Simulation summary

DFT-LDA predicts that GeCu2O4 (No. 15) (remark: doubtful) has a calculated largest eigenvalue gap in the neighborhood of the Fermi level of 0.681 eV.

DFT (PBEsol) gives a zinc substitutional on silver (Zn_Ag) in AgCo2GaF8 (No. 65) (1 in 4) (remark: not the ground state; doubtful: the cell isn't fully relaxed) a calculated largest eigenvalue gap in the neighborhood of the Fermi level of 0.255 eV and a calculated HOMO-LUMO energy gap ΔEHL of 0.000 eV.